First-principles data

Within AM05, a film, in (112̄0) orientation, of ordered Hf₀.₅Zr₀.₅ (about 10 Å thick, with magnesium in place of the outermost hafnium) is found to have a work function Φ of 2.70 eV. A film, in (101̄0) orientation, of niobium mononitride (NbN) (roughly 8 angstroms thick) was studied in PBE, where its unit-cell edge length a equals 2.982 Å, its unit cell dimension b equals 5.566 Å, its mean distance to the closest neighbouring atom equals 2.155 Å and its thickness between the outermost atoms equals 6.432 Å. zinc silicon nitride (ZnSiN₂) [R3m, rhombohedral] was studied in PBEsol, where its c13 equals 96.79 GPa, its c33 equals 371.1 GPa, its c44 equals 77.25 GPa, its ν_VRH equals 0.285, its v_L (polycrystal) equals 8.017 km s⁻¹ and its shear sound speed (polycrystalline) equals 4.393 km s⁻¹. the AlB2-type scandium diboride(112̄0) surface (10.9 Å thick film) was studied in PBEsol, where its surface energy per unit area equals 3.27 J m-2. A sheet of InGaSe2 was studied in PBEsol (remark: doubtful), where its conduction band minimum below the vacuum level equals 4.19 eV. the orthorhombic magnesium silicon nitride(100) surface [Pna2₁, orthorhombic] (8.0 Å thick film) was studied in PBE, where its ionization potential equals 4.79 eV. Within PBEsol, PtNiGeSi [Pmn2₁, orthorhombic] is found to have a DOS within ~0.2 eV of E_F of 0.267 states/eV per atom. The (11-20) surface of TiSi3C4 [P3m1] (7.8 Å film) was studied in PBE, where its ionization potential equals 4.83 eV. Within HSE06@PBE, the Si₂CN₄(100) surface [Aea2, orthorhombic] (13.8 Å thick film) is found to have a theoretical minimum direct band gap of 5.157 eV. Within LDA, CsKAgInCl₆ [F4̄3m, cubic] is found to have an average volume per atom of 26.1 Å3/atom. Within PBE+D3(BJ), a 2D sheet of gallium(II) selenide (GaSe) is found to have a conduction band minimum below the vacuum level of 3.65 eV. Within WC, neutral Al on the Ga site (Al_Ga) in GaAl₅N₆ [P3m1, trigonal] (48-atom cell, chemical potentials of the pure elements) (remark: doubtful: it includes the strain energy of another functional's geometry) is found to have a defect formation enthalpy ΔH_f of -2.03 eV. Within LDA, the ordered Ge₀.₅Sn₀.₅O₂(010) surface [Cmmm, orthorhombic] (6.6 Å thick film) is found to have a conduction band minimum below the vacuum level of 6.84 eV. Within PBE, As substituting for S (7-fold site) in Cs2S3 [Cmc21] (16.7% As) is found to have a net spin magnetization integrated over the cell of 1 μ_B and a maximum local spin moment of 0.261 μ_B. Within PBEsol, NiAs-type aluminum arsenide (remark: doubtful) is found to have a DOS within ~0.4 eV of E_F of 0.220 states/eV per atom. Within PBE, La₃YAl₄O₁₂ [Im3̄m, cubic] is found to have an average volume per atom of 10.9 Å3/atom.